Computed values

Crystal  Space group  System  Method  Remark  Result
an isolated pair of neutral He and Zr atoms  -  lowest electronic state found  scalar-relativistic r²SCAN  -  highest occupied molecular orbital energy at a separation of 0.07 Å -4.46 eV; highest occupied molecular orbital energy at a separation of 0.1 Å -4.39 eV; highest occupied molecular orbital energy at a separation of 0.125 Å -4.21 eV; highest occupied molecular orbital energy at a separation of 0.15 Å -4.23 eV; highest occupied molecular orbital energy at a separation of 0.2 Å -4.30 eV; highest occupied molecular orbital energy at a separation of 0.25 Å -4.26 eV
formation of RhH(OH)Cl(PF3) from RhCl(PF3) and H2O by gas-phase oxidative addition  -  -  r²SCAN-D4//ωB97X-D3(BJ)  the same calculation in ωB97M-V missed its lab check on activation energies  Δ‡H at 298 K (singlet PES, referenced to separated reactants) -21.3 kJ mol⁻¹
formation of RuH(CH3O)(CO)4 from Ru(CO)4 and CH3OH by gas-phase oxidative addition  -  -  transition-state theory with Eckart tunneling on CCSD(T)//ωB97X-D3(BJ)  the same calculation in ωB97M-V missed its lab check on rates; may be far slower at low pressure; its basis overbinds saddles with such heavy atoms, so the barrier is probably too low  log10 k at 100 °C (high-pressure limit, k in cm³ molecule⁻¹ s⁻¹) -23.4; log10 k at 200 °C (high-pressure limit, k in cm³ molecule⁻¹ s⁻¹) -21.7; log10 k at 300 °C (high-pressure limit, k in cm³ molecule⁻¹ s⁻¹) -20.4; log10 k at 400 °C (high-pressure limit, k in cm³ molecule⁻¹ s⁻¹) -19.5
clean Mo(110) surface  -  surface Mo atom (bonded to 10 Mo, and to 2 F of the adsorbate; level with the adsorbate-free surface's top heavy atom; one of 2 alike) beside the adsorbed product of the step WF4* → WF3* + F* (earlier: WF6 dissociates at its bond to F, then the fragment gives F to the face), 0.89 nm⁻² coverage  r²SCAN ΔSCF on r²SCAN+rVV10 geometries  its lab check passed, but had no case like this; the product may have lower forms  molybdenum 3d5/2 electron binding energy below the Fermi level after calibration against a single experimental peak 227.99 eV; Mo 3d5/2 CLS relative to the substrate component 0.09 eV; initial-state contribution to the Mo 3d5/2 core-level shift relative to the substrate peak 0.26 eV; final-state term of ΔEB(Mo 3d5/2) relative to the substrate peak -0.17 eV
amorphous In-Ga-Zn oxide (In:Ga:Zn = 5:1:6)  -  Zn atom (bonded to 4 O; 3.30 Å from the defect) at an O vacancy (charge 0; the missing O was bonded to 3 In and 1 Zn; nearest metals In at 1.5 Å, Zn at 1.8 Å, In at 2.3 Å, In at 2.9 Å and Zn at 3.3 Å)  HSE06 on r²SCAN geometries  such values missed their lab check; a learned potential made the glass  ⁶⁷Zn NQCC (C_Q) 19.0 MHz
gaseous triethylborane (BEt3)  -  B atom (bonded to 3 C), free gas-phase molecule  r²SCAN ΔSCF on r²SCAN+rVV10 geometries  -  B 1s CEBE (vs. vacuum, calibrated to one measured line) 195.32 eV; shift in B 1s core ionisation energy relative to boron attached to 3 Cl in BCl3 gas -4.66 eV; initial-state B 1s chemical shift referenced to B bonded to 3 Cl atoms in the free BCl3 molecule -4.98 eV; B 1s final-state shift (screening part only) vs. B bonded to 3 Cl in BCl3(g) 0.32 eV
Ti(N(CH3)2)Cp adsorbed on Al-terminated γ-TiAl(110)  -  -  r²SCAN+rVV10//rev-vdW-DF2  the same calculation in rev-vdW-DF2 missed its lab check; the energy of spin polarization is rev-vdW-DF2's; the slab's lower magnetic state isn't used  formation energy taking Ti(s), CH4(g), NH3(g) and H2(g) as the reference states 5.30 eV
amorphous In-Ga-Zn oxide (In:Ga:Zn = 5:1:3)  -  In atom (with a share of the trapped electrons; neighbours O at 2.06, 2.13 and 2.20 Å; nearest metal Zn at 2.56 Å; 2.83 Å from the defect) at interstitial H (charge -1; as a hydroxyl; nearest metals Zn at 2.7 Å, In at 2.8 Å, In at 2.8 Å, In at 2.8 Å and Zn at 2.9 Å)  HSE06 ΔSCF on r²SCAN geometries  not checked against measurements; a learned potential made the glass; it may ionize in a larger cell; metals trap two of the electrons, and in HSE06 such forms are almost never as stable as charge +1; includes a lasting rearrangement of the glass; without the cell's charged background, about 0.2 eV higher per unit of positive charge  In 3d core-level binding energy shift relative to the In average in the defect-free film -0.44 eV
TaC  Fm-3m  interstitial B, under 1 bar each of B2H6 and H2, if no compound forms  RPBE on rescaled r²SCAN geometries  not checked against measurements  log10 of the boron solubility (atoms per host atom) at 100 °C -44.6; log10 of the boron solubility (atoms per host atom) at 400 °C -22.2; log10 of the boron solubility (atoms per host atom) at 800 °C -11.8
SiH_ads → H_ads + Si_ads step on the Si-terminated NbSi2(10-12) surface  -  -  r²SCAN+rVV10//rev-vdW-DF2  the same calculation in rev-vdW-DF2 missed its lab check  energy barrier for the surface reaction from the adsorbed initial state 0.91 eV
elementary step SiCl2F* → SiCl2* + F* on the Si-terminated (011) surface of PtSi (axes b < a < c)  -  -  rev-vdW-DF2  not checked against measurements  reaction energy with each species adsorbed separately -0.26 eV
perovskite (CaTiO3)_8 containing 4 substitutional Zr at Ti positions  -  one special quasirandom structure, stress-free geometry, space group P1, pseudocubic a ≤ b ≤ c, mechanically clamped single domain at 0 K  LDA  the same calculation in r2SCAN+rVV10 missed its lab check; the cell is polar, so this may be a frozen ferroelectric's response; r2SCAN+rVV10 overestimates undoped CaTiO3's permittivity  dielectric constant along a between fields of ±1 MV/cm 68.4; induced polarization P_ind (1 MV/cm, E ∥ a, stiffer sense) 5.85 μC/cm²; ESD at 1 MV/cm along a (stiffer bias polarity) 2.81 J/cm³; field-induced polarization along a at 1 MV/cm (softer sense) 6.09 μC/cm²; energy storage density (ESD) at 1 MV/cm in the softer of the ±a directions 3.00 J/cm³